Computed values

1. P42/mnm phase of SnO₂ containing 1.7×10²¹ tantalum atoms per cm³ in place of 6.25% of its tin atoms, periodically repeated neutral dopants, lattice constants fixed at the undoped r2SCAN values, no SOC: LAK on r2SCAN geometries (remark: not checked against measurements; dopant states pin the Fermi level, so the carrier count is an estimate) mean energy of the third-lowest Ta d level in the conduction band (above the valence band edge) 4.82 eV, bottom of the third-lowest Ta d level in the conduction band (above the valence band edge) 4.43 eV, top of the third-lowest Ta d level in the conduction band (above the valence band edge) 5.08 eV, filling of the third-lowest Ta d level in the conduction band 0.0 %, share on Ta of the third-lowest Ta d level in the conduction band 66 %
2. Ta-doped InGaZnO₄ (R3m, 11.1% of Ga sites substituted, 1.4×10²¹ cm⁻³), crystal with separate Ga and Zn layers, neutral dopants in a periodic supercell, undoped r2SCAN lattice parameters, without SOC: TASK on r2SCAN geometries (remark: not checked against measurements) mean energy of the third-lowest Ta d level in the conduction band (above the valence band edge) 5.24 eV, bottom of the third-lowest Ta d level in the conduction band (above the valence band edge) 5.04 eV, top of the third-lowest Ta d level in the conduction band (above the valence band edge) 5.45 eV, filling of the third-lowest Ta d level in the conduction band 0.0 %, share on Ta of the third-lowest Ta d level in the conduction band 55 %